{"formula": "AgAl", "case": "(100) film, about 9 Å thick ({110} on the underlying cubic axes), with In for the outermost Al", "xc": "HSE06", "remark": "doubtful", "D(E) averaged from about 0.2 eV below to about 0.2 eV above E_F [states/eV per atom]": 0.337}
{"formula": "rhombohedral Al1 Ga3 P3 Sb1 (11-20) surface", "sg": "R3m, No. 160", "case": "7.9 Å thick", "xc": "r²SCAN", "surface energy γ [J m-2]": 0.69}
{"formula": "AgF2", "sg": "I4/mcm", "case": "(101) surface, 8.6 Å film", "xc": "r2SCAN+SOC", "surface energy γ [J m-2]": 0.47}
{"formula": "rhombohedral Hg1 S3 Te2 Zn4 (11-20) surface", "sg": "R3m, No. 160", "case": "6.1 Å thick", "xc": "GGA-PBEsol", "electron affinity [eV]": 3.93}